DFT results

Task: estimate the r2SCAN meta-GGA result for an O atom (bonded to 3 In; 3.02 Å from the defect) at interstitial H (charge +1; as a hydroxyl; nearest metals Zn at 2.5 Å, In at 2.8 Å, In at 2.9 Å, In at 2.9 Å and In at 3.0 Å) in amorphous phase of In-Ga-Zn-O with 10:1:1 cation stoichiometry (remark: such values missed their lab check; a learned potential made the glass).
Answer: ¹⁷O quadrupole coupling C_Q (eQV_zz/h) 3.48 MHz and asymmetry η_Q of the quadrupole coupling tensor 0.38

Q: What does HSE06 on r2SCAN geometries give for an O atom (bonded to 1 In, 1 Ga and 1 Zn; 3.33 Å from the defect) at an O vacancy with one H 2.7 Å away (charge -1; as H on metal; the missing O was bonded to 1 In and 2 Zn; the metals nearest to the vacant site are Zn at 1.2 Å, Zn at 1.8 Å, In at 2.3 Å, Ga at 2.9 Å and Ga at 2.9 Å) in amorphous InGaZnO4 (remark: such values missed their lab check; a learned potential made the glass; metals trap two of the electrons, and in HSE06 such forms are almost never as stable as charge +1)?
A: The ¹⁷O quadrupole coupling C_Q (eQV_zz/h) is 4.93 MHz.

Task: estimate the LAK on r2SCAN geometries result for an O atom (bonded to 2 Ga and 1 Zn at 1.80 to 2.19 Å) in amorphous phase of In-Ga-Zn-O with 1:4:1 cation stoichiometry (no defects, quench #4) (remark: such values missed their lab check; a learned potential made the glass).
Answer: ¹⁷O quadrupole coupling C_Q (eQV_zz/h) 6.01 MHz

Q: What does LAK on r2SCAN geometries give for an O atom (bonded to 2 Ga and 1 Zn at 1.86 to 1.94 Å) in non-crystalline Ga-Zn oxide of metal composition Ga:Zn = 2:1 (no defects, quench #5) (remark: such values missed their lab check; a learned potential made the glass)?
A: The ¹⁷O quadrupole coupling C_Q (eQV_zz/h) is 5.67 MHz.

Task: estimate the r2SCAN meta-GGA result for an O atom (bonded to 1 Ga and 2 Zn; to 1 Ga and 3 Zn without the defect; 3.04 Å from the defect) at interstitial H (charge +1; as a hydroxyl; nearest metals Zn at 2.5 Å, Zn at 2.6 Å, Zn at 2.6 Å, Zn at 2.7 Å and Zn at 2.7 Å) in non-crystalline Ga-Zn oxide of metal composition Ga:Zn = 1:5 (remark: such values missed their lab check; a learned potential made the glass; includes a lasting rearrangement of the glass).
Answer: ¹⁷O quadrupole coupling C_Q (eQV_zz/h) 4.72 MHz and asymmetry η_Q of the quadrupole coupling tensor 0.62

Q: What does r2SCAN with semicore states give for an O atom (bonded to 1 In and 2 Ga at 1.85 to 2.23 Å) in amorphous phase of In-Ga-Zn-O with 2:3:1 cation stoichiometry (no defects, quench #4) (remark: such values missed their lab check; a learned potential made the glass)?
A: The ¹⁷O quadrupole coupling C_Q (eQV_zz/h) is 4.58 MHz.

Task: estimate the r2SCAN with semicore states result for an O atom (bonded to 3 In and 1 Zn at 2.15 to 2.22 Å) in non-crystalline In-Zn oxide of metal composition In:Zn = 5:1 (no defects, quench #6) (remark: such values missed their lab check; a learned potential made the glass).
Answer: ¹⁷O quadrupole coupling C_Q (eQV_zz/h) 0.97 MHz

Q: What does LAK on r2SCAN geometries give for an O atom (bonded to 2 In and 1 Ga at 1.91 to 2.12 Å) (the lower in coupling of 2 such) in non-crystalline In-Ga oxide of metal composition In:Ga = 1:1 (no defects, quench #8) (remark: such values missed their lab check; a learned potential made the glass)?
A: The ¹⁷O quadrupole coupling C_Q (eQV_zz/h) is 3.41 MHz.

Task: estimate the HSE06 on r2SCAN geometries result for an O atom (bonded to 3 Ga; 3.28 Å from the defect) at interstitial H (charge -1; as a hydroxyl; nearest metals Ga at 2.2 Å, Ga at 2.3 Å, In at 2.7 Å, Ga at 3.3 Å and Ga at 3.6 Å) in non-crystalline In-Ga oxide of metal composition In:Ga = 1:5 (remark: such values missed their lab check; a learned potential made the glass; the structure isn't a minimum in HSE06; it may ionize in a larger cell; metals trap two of the electrons, and in HSE06 such forms are almost never as stable as charge +1).
Answer: ¹⁷O quadrupole coupling C_Q (eQV_zz/h) 5.89 MHz

Q: What does r2SCAN with semicore states give for an O atom (bonded to 1 In, 1 Ga and 2 Zn at 1.98 to 2.18 Å) in amorphous phase of In-Ga-Zn-O with 2:1:3 cation stoichiometry (no defects, quench #6) (remark: such values missed their lab check; a learned potential made the glass)?
A: The ¹⁷O quadrupole coupling C_Q (eQV_zz/h) is 4.37 MHz.

Task: estimate the r2SCAN meta-GGA result for an O atom (bonded to 1 Ga and 2 Zn; to 2 Ga and 1 Zn without the defect; 3.77 Å from the defect) at interstitial H (charge -1; as a hydroxyl; nearest metals Zn at 2.2 Å, Zn at 2.4 Å, Zn at 2.5 Å, Zn at 2.6 Å and Zn at 2.7 Å) in amorphous Ga-Zn oxide (Ga:Zn = 1:2) (remark: such values missed their lab check; a learned potential made the glass; metals trap two of the electrons, and in HSE06 such forms are almost never as stable as charge +1; includes a lasting rearrangement of the glass; the sign means little, as η is near 1).
Answer: ¹⁷O quadrupole coupling C_Q (eQV_zz/h) -4.71 MHz and asymmetry η_Q of the quadrupole coupling tensor 0.91

Q: What does LAK on r2SCAN geometries give for an O atom (bonded to 1 In and 2 Zn; 2.85 Å from the defect) at interstitial H (charge -1; as H on metal; nearest metals Zn at 1.6 Å, In at 1.8 Å, Zn at 2.3 Å, Zn at 3.3 Å and In at 3.4 Å) in non-crystalline In-Zn oxide of metal composition In:Zn = 1:2 (remark: such values missed their lab check; a learned potential made the glass; usually not the lowest form at this charge)?
A: The ¹⁷O quadrupole coupling C_Q (eQV_zz/h) is 3.33 MHz.

Task: estimate the r2SCAN meta-GGA result for an O atom (bonded to 4 In and 1 Zn; 3.05 Å from the defect) at an O vacancy holding one H (charge -1; as H on metal; the missing O was bonded to 2 In, 1 Ga and 1 Zn; nearest metals Zn at 1.8 Å, Ga at 2.0 Å, In at 2.2 Å, In at 2.6 Å and In at 3.3 Å) in amorphous phase of In-Ga-Zn-O with 3:2:1 cation stoichiometry (remark: such values missed their lab check; a learned potential made the glass; it may ionize in a larger cell; metals trap two of the electrons, and in HSE06 such forms are almost never as stable as charge +1; includes a lasting rearrangement of the glass).
Answer: ¹⁷O quadrupole coupling C_Q (eQV_zz/h) -2.14 MHz and asymmetry η_Q of the quadrupole coupling tensor 0.40

Task: estimate the r2SCAN meta-GGA result for an O atom (bonded to 1 In and 2 Ga; 2.97 Å from the defect) at an O vacancy (charge 0; the missing O was bonded to 2 In and 1 Ga; nearest metals In at 1.6 Å, Ga at 1.8 Å, In at 2.7 Å, Ga at 3.0 Å and Ga at 3.3 Å) in amorphous In-Ga oxide (In:Ga = 1:2) (remark: such values missed their lab check; a learned potential made the glass).
Answer: ¹⁷O quadrupole coupling C_Q (eQV_zz/h) 5.77 MHz and asymmetry η_Q of the quadrupole coupling tensor 0.12

Q: What does HSE06 on r2SCAN geometries give for an O atom (bonded to 1 Ga and 2 Zn; 3.72 Å from the defect) at interstitial H (charge -1; as H on metal; nearest metals Ga at 1.6 Å, Ga at 2.0 Å, Ga at 2.9 Å, In at 3.0 Å and Zn at 3.3 Å) in amorphous phase of In-Ga-Zn-O with 1:3:6 cation stoichiometry (remark: such values missed their lab check; a learned potential made the glass; usually not the lowest form at this charge)?
A: The ¹⁷O quadrupole coupling C_Q (eQV_zz/h) is 5.66 MHz.

Q: What does LAK on r2SCAN geometries give for an O atom (bonded to 3 In; 2.83 Å from the defect) at an O vacancy (charge 0; the missing O was bonded to 4 In; nearest metals In at 1.9 Å, In at 2.0 Å, In at 2.4 Å, In at 2.5 Å and In at 3.6 Å) in In2O3 in the amorphous state (remark: such values missed their lab check; a learned potential made the glass; it may ionize in a larger cell)?
A: The ¹⁷O quadrupole coupling C_Q (eQV_zz/h) is 4.85 MHz.

Task: estimate the LAK on r2SCAN geometries result for an O atom (bonded to 1 Ga and 3 Zn at 1.82 to 2.13 Å) in amorphous Ga-Zn oxide (Ga:Zn = 1:1) (defect-free, quenched sample 5) (remark: such values missed their lab check; a learned potential made the glass; the sign means little, as η is near 1).
Answer: ¹⁷O quadrupole coupling C_Q (eQV_zz/h) 0.97 MHz

Q: What does LAK on r2SCAN geometries give for an O atom (bonded to 3 Ga at 1.87 to 1.92 Å) in amorphous Ga-Zn oxide (Ga:Zn = 5:1) (defect-free, quenched sample 8) (remark: such values missed their lab check; a learned potential made the glass)?
A: The ¹⁷O quadrupole coupling C_Q (eQV_zz/h) is 5.57 MHz.

Task: estimate the HSE06 on r2SCAN geometries result for an O atom (bonded to 1 In and 2 Ga; 2.66 Å from the defect) at interstitial H (charge -1; as H on metal; nearest metals Ga at 1.6 Å, Ga at 1.9 Å, Zn at 3.1 Å, In at 3.1 Å and Ga at 3.4 Å) in amorphous In-Ga-Zn oxide (In:Ga:Zn = 2:1:2) (remark: such values missed their lab check; a learned potential made the glass; usually not the lowest form at this charge; includes a lasting rearrangement of the glass).
Answer: ¹⁷O quadrupole coupling C_Q (eQV_zz/h) 5.17 MHz

Task: estimate the LAK on r2SCAN geometries result for an O atom (bonded to 2 In, 1 Ga and 1 Zn at 1.92 to 2.20 Å) in amorphous phase of In-Ga-Zn-O with 5:1:3 cation stoichiometry (no defects, quench #6) (remark: such values missed their lab check; a learned potential made the glass).
Answer: ¹⁷O quadrupole coupling C_Q (eQV_zz/h) -1.71 MHz

Task: estimate the r2SCAN with semicore states result for an O atom (bonded to 2 Ga and 2 Zn at 1.83 to 2.11 Å) in amorphous phase of In-Ga-Zn-O with 1:3:2 cation stoichiometry (no defects, quench #6) (remark: such values missed their lab check; a learned potential made the glass).
Answer: ¹⁷O quadrupole coupling C_Q (eQV_zz/h) 4.09 MHz

Q: What does LAK on r2SCAN geometries give for an O atom (neighbours In at 2.12 Å (which has 5 O), In at 2.15 Å (6 O), In at 2.21 Å (3 O); 3.06 Å from the defect) at an O vacancy with one H 2.1 Å away (charge -1; as H on metal; the missing O was bonded to 2 In and 2 Zn; the metals nearest to the vacant site are In at 1.4 Å, Zn at 2.2 Å, Zn at 2.6 Å, Zn at 2.7 Å and In at 2.7 Å) in amorphous In-Ga-Zn oxide (In:Ga:Zn = 5:1:6) (remark: such values missed their lab check; a learned potential made the glass; the structure isn't a minimum in HSE06; it may ionize in a larger cell; metals trap two of the electrons, and in HSE06 such forms are almost never as stable as charge +1)?
A: The ¹⁷O quadrupole coupling C_Q (eQV_zz/h) is 4.03 MHz and the asymmetry η_Q of the quadrupole coupling tensor is 0.42.

Q: What does HSE06 on r2SCAN geometries give for an O atom (bonded to 3 In, 1 Ga and 1 Zn; to 2 In, 1 Ga and 1 Zn without the defect; 2.77 Å from the defect) at an O vacancy with one H 4.4 Å away (charge -1; as H on metal; the missing O was bonded to 3 In; the metals nearest to the vacant site are In at 1.5 Å, In at 2.2 Å, Ga at 2.5 Å, In at 2.7 Å and In at 3.5 Å) in amorphous phase of In-Ga-Zn-O with 3:1:2 cation stoichiometry (remark: such values missed their lab check; a learned potential made the glass; it may ionize in a larger cell; metals trap two of the electrons, and in HSE06 such forms are almost never as stable as charge +1; includes a lasting rearrangement of the glass)?
A: The ¹⁷O quadrupole coupling C_Q (eQV_zz/h) is -3.21 MHz.

Q: What does r2SCAN meta-GGA give for an O atom (bonded to 2 In and 1 Ga; 3.69 Å from the defect) at interstitial H (charge +1; as a hydroxyl; nearest metals In at 2.4 Å, In at 2.4 Å, In at 3.0 Å, Ga at 3.1 Å and Ga at 3.1 Å) in non-crystalline In-Ga oxide of metal composition In:Ga = 2:1 (remark: such values missed their lab check; a learned potential made the glass; the sign means little, as η is near 1)?
A: The ¹⁷O quadrupole coupling C_Q (eQV_zz/h) is 4.75 MHz and the asymmetry η_Q of the quadrupole coupling tensor is 0.94.

Task: estimate the r2SCAN meta-GGA result for an O atom (bonded to 3 In and 1 Zn; 3.93 Å from the defect) at interstitial H (charge -1; as H on metal; nearest metals In at 1.8 Å, In at 2.1 Å, In at 2.4 Å, Zn at 3.0 Å and Zn at 3.1 Å) in non-crystalline In-Zn oxide of metal composition In:Zn = 2:1 (remark: such values missed their lab check; a learned potential made the glass; usually not the lowest form at this charge).
Answer: ¹⁷O quadrupole coupling C_Q (eQV_zz/h) -2.55 MHz and asymmetry η_Q of the quadrupole coupling tensor 0.46

Task: estimate the r2SCAN meta-GGA result for an O atom (bonded to 3 Ga; 3.46 Å from the defect) at an O vacancy holding one H (charge -1; as H on metal; the missing O was bonded to 3 Ga; nearest metals Ga at 1.4 Å, Ga at 1.5 Å, Ga at 2.6 Å, Ga at 2.8 Å and Ga at 3.4 Å) in amorphous Ga2O3 (remark: such values missed their lab check; a learned potential made the glass; the structure isn't a minimum in HSE06; metals trap two of the electrons).
Answer: ¹⁷O quadrupole coupling C_Q (eQV_zz/h) 6.46 MHz and asymmetry η_Q of the quadrupole coupling tensor 0.26

Q: What does LAK on r2SCAN geometries give for an O atom (bonded to 1 In and 3 Zn; 3.13 Å from the defect) at interstitial H (charge -1; as H on metal; nearest metals Zn at 1.7 Å, Zn at 1.7 Å, Zn at 1.7 Å, Zn at 3.3 Å and Zn at 3.4 Å) in non-crystalline In-Zn oxide of metal composition In:Zn = 1:5 (remark: such values missed their lab check; a learned potential made the glass; usually not the lowest form at this charge)?
A: The ¹⁷O quadrupole coupling C_Q (eQV_zz/h) is 1.61 MHz.

Task: estimate the LAK on r2SCAN geometries result for an O atom (bonded to 4 Zn; 3.96 Å from the defect) at an O vacancy (charge 0; the missing O was bonded to 2 In and 2 Zn; nearest metals Zn at 1.6 Å, In at 1.9 Å, In at 2.4 Å, Zn at 2.6 Å and Ga at 3.3 Å) in amorphous phase of In-Ga-Zn-O with 1:1:2 cation stoichiometry (remark: such values missed their lab check; a learned potential made the glass).
Answer: ¹⁷O quadrupole coupling C_Q (eQV_zz/h) -1.81 MHz

Task: estimate the r2SCAN meta-GGA result for an O atom (bonded to 2 In and 1 Ga; 3.13 Å from the defect) at interstitial H (charge -1; as H on metal; nearest metals In at 1.7 Å, In at 2.1 Å, In at 2.9 Å, Ga at 3.0 Å and In at 3.6 Å) in non-crystalline In-Ga oxide of metal composition In:Ga = 3:1 (remark: such values missed their lab check; a learned potential made the glass; usually not the lowest form at this charge; includes a lasting rearrangement of the glass).
Answer: ¹⁷O quadrupole coupling C_Q (eQV_zz/h) 3.59 MHz and asymmetry η_Q of the quadrupole coupling tensor 0.07